Calculated properties

r²SCAN+rVV10 predicts that orthorhombic SCl₂ [P2₁2₁2₁, No. 19] has a phonon cut-off frequency ν_max of 514 cm-1, a frequency of the uppermost LO branch as q → 0 of 514 cm-1, a mean vibrational frequency of 189 cm-1, an equivalent Debye temperature for the first phonon frequency moment of 362 K, a maximum phonon gap of 202 cm-1 and a zero-point vibrational energy (ZPVE) of 35.1 meV per atom. DFT-r2SCAN predicts that BaSr2Hf2O7 [I4/mmm] has a position of the strongest infrared absorption band of 565 cm-1, an IR intensity of the most intense mode of 3017 km/mol, a total intensity of the IR-active modes of 12241 km/mol and a highest LO frequency of the IR-active modes of 704 cm-1. DFT-r2SCAN predicts that orthorhombic ordered Cd₀.₂₅Zn₀.₇₅O [Pmn2₁, No. 31] (remark: signs depend on the cell's orientation) has an e15 coefficient of 0.53 C/m², an e24 coefficient of 0.54 C/m², an e31 coefficient of 0.65 C/m², an e32 coefficient of 0.66 C/m² and an e33 coefficient of -1.35 C/m². r²SCAN+U gives tetragonal MnGa₂O₄ [I4̄, No. 82] a u_rms,∥c(Mn, 298 K) of 0.124 Å, a 298 K rms displacement ⟨u_⊥c²⟩^(1/2) of manganese atoms of 0.087 Å, a u_rms,∥c(Ga, 298 K) of 0.085 Å, a 298 K rms displacement ⟨u_⊥c²⟩^(1/2) of gallium atoms of 0.085 Å, a u_rms,∥c(O, 298 K) of 0.102 Å and a 298 K rms displacement ⟨u_⊥c²⟩^(1/2) of oxygen atoms of 0.093 Å.